Calculated properties

We ran DFT-PBEsol on SnSi3O8 (P2/m) and found that its density is 5.159 g/cm³, its mean distance to the nearest neighbour is 1.812 Å, its lattice constant a is 4.310 Å, its lattice constant b is 2.816 Å, its lattice constant c is 8.775 Å and its β of the conventional cell is 90.30 °.
When ZrNbC2 (R-3m) is calculated with DFT-PBE, the density is 7.153 g/cm³, the mean distance to the nearest neighbour is 2.277 Å, the lattice constant a is 3.240 Å, the lattice constant c is 15.95 Å and the mean distance from the Zr site to its 6 nearest neighbours is 2.332 Å.
When GaAlBP3 (C2221) is calculated with DFT-PBE, the density is 3.206 g/cm³, the mean distance to the nearest neighbour is 2.134 Å, the lattice constant a is 5.236 Å, the lattice constant b is 15.41 Å, the lattice constant c is 5.146 Å and the mean distance from the P site to its first shell of neighbours is 2.023 Å.
When RuNi (C2/m) is calculated with DFT-PBEsol, the density is 11.12 g/cm³, the mean distance to the nearest neighbour is 2.522 Å, the lattice constant a is 8.543 Å, the lattice constant b is 2.592 Å, the lattice constant c is 4.382 Å and the β of the conventional cell is 100.5 °.
When L10 NiZn is calculated with DFT-PBEsol, the density is 8.947 g/cm³, the mean distance to the nearest neighbour is 2.486 Å, the lattice constant a is 2.663 Å, the lattice constant c is 3.248 Å and the mean distance from the Ni site to its 12 nearest neighbours is 2.545 Å. When NiZn (P4/mmm) is measured, a = 2.76, c = 3.22 Å (β1, tetragonal AuCu type).
We ran DFT-PBEsol on CuMg4As3 (P-6m2) and found that its density is 3.801 g/cm³, its mean distance to the nearest neighbour is 2.644 Å, its lattice constant a is 4.384 Å, its lattice constant c is 10.12 Å and its mean distance from the Mg site to its first shell of neighbours is 2.903 Å.
We ran DFT-PBEsol on ZrN (P6_3/mmc) (starting from the P63/mmc structure) and found that its density is 7.455 g/cm³, its mean distance to the nearest neighbour is 2.273 Å, its lattice constant a is 3.158 Å, its lattice constant c is 5.429 Å and its shortest distance from Zr to another atom is 2.273 Å. Experimentally, ZrN (NaCl type, Fm-3m) has a density of 7.349 g/cm³ (X-ray density).
When SiSn (F-43m) is calculated with DFT-PBE, the density is 4.382 g/cm³, the mean distance to the nearest neighbour is 2.624 Å, the lattice constant a is 6.060 Å and the shortest distance from Sn to another atom is 2.624 Å.
We ran DFT-PBEsol on Ga5SbAs6 (Pmm2) and found that its density is 5.240 g/cm³, its mean distance to the nearest neighbour is 2.474 Å, its lattice constant a is 3.999 Å, its lattice constant b is 12.93 Å, its lattice constant c is 5.640 Å and its mean distance from the Sb site to its 4 nearest neighbours is 2.790 Å.
When Hf4S7Se (R3m) is calculated with DFT-PBE, the density is 5.918 g/cm³, the mean distance to the nearest neighbour is 2.571 Å, the lattice constant a is 7.415 Å and the mean distance from the Hf site to its 6 nearest neighbours is 2.577 Å.
When CuAl3 (P4/mmm) is calculated with DFT-PBEsol, the density is 4.082 g/cm³, the mean distance to the nearest neighbour is 2.640 Å, the lattice constant a is 2.778 Å, the lattice constant c is 7.617 Å and the shortest distance from Cu to another atom is 2.594 Å.
We ran DFT-PBE on Ta3Mn3Sb2 (Pmm2) and found that its density is 11.85 g/cm³, its mean distance to the nearest neighbour is 2.603 Å, its lattice constant a is 5.076 Å, its lattice constant b is 5.208 Å, its lattice constant c is 5.044 Å and its mean distance from the Mn site to its 14 nearest neighbours is 2.977 Å.